DFT results

SnPt2STe4Se (Cm, monoclinic) was studied in AM05, where its calculated band gap equals 0.00 eV.
Mg2Cd3Se2Te3 (Imm2) was studied in DFT-HSE06, where its calculated band gap equals 1.89 eV.
Within r2SCAN+D3(BJ)-ATM, the (010) surface of Sc3NO3 (P21/m) (4.7 Å film) is found to have a calculated band gap of 2.44 eV.
CaNbB4 (P6/mmm, hexagonal) was studied in DFT-HSE06, where its calculated band gap equals 0.00 eV.
Zr6VSb2 (P-62m, hexagonal) was studied in PBEsol+DMFT, where its calculated band gap equals 0.00 eV.
The (010) surface of Pd4BiAs3 (Imm2) (6.0 Å film) was studied in r2SCAN+SOC, where its calculated band gap equals 0.00 eV.
A (0001)-oriented surface of VPd3 (P6_3/mmc, hexagonal) (d_slab = 6.6 Å) was studied in HISS, where its calculated band gap equals 0.00 eV.
Within r2SCAN+SOC, the (110) surface of Mg4Sc3Ag (P4/mmm) (12.3 Å film) is found to have a calculated band gap of 0.00 eV.
A (100)-oriented surface of Mg2TaN3 (Cmc2_1, orthorhombic) (d_slab = 15.2 Å) was studied in DFT-PBEsol, where its calculated band gap equals 2.79 eV.
The (110) surface of Ni3Fe (P4/mmm) (7.0 Å film) was studied in DFT-HSE06, where its calculated band gap equals 0.00 eV.
A (110)-oriented surface of CoNiZnGe (F-43m, cubic) (d_slab = 8.1 Å) was studied in DFT-HSE06, where its calculated band gap equals 0.00 eV.
The (101) surface of Sc4HfCu5 (P4/mmm) (9.4 Å film) was studied in DFT-PBEsol, where its calculated band gap equals 0.00 eV.
A thin (100)-oriented layer of Co3PtNi2 (ca. 11 Å thick, in the ordered crystal's own setting, outermost Ni sites occupied by Cu) was studied in BEEF-vdW, where its calculated band gap equals 0.00 eV.
Within DFT-HSE06, a (100)-oriented surface of ScPd7Ga2 (I4/mmm, tetragonal) (d_slab = 4.0 Å) is found to have a calculated band gap of 0.00 eV.
Experiment gives bulk Sc2Se3 (Fddd) a band gap of 2.13 eV. Within r2SCAN+rVV10, a sheet of Sc2Se3 (R-3m) (3 layers) is found to have a calculated band gap of 1.70 eV.
Within DFT-PBEsol, a thin (100)-oriented layer of Zr2Nb (~8 Å thick) is found to have a calculated band gap of 0.00 eV.